Computed values

formula; space group; method; resistivity times mean free path along worst axis [×10⁻¹⁶ Ω m²]
Ir5Rh; Cmmm; r²SCAN; 4.94